Calculated properties

Formula	Case	Functional	Remark	Formation energy (against CH4(g) and H2(g)) [eV]	Change in adsorption energy from the clean surface (positive if weaker) [eV]
atomic C adsorbed on Rh(111) precovered with 4.0 CHC per nm²	1.01 nm² cell	RPBE//rev-vdW-DF2	the same calculation in rev-vdW-DF2 missed its lab check on clean surfaces; the surface itself rearranges; the layer rearranges into a lower form than its reference	2.11	0.34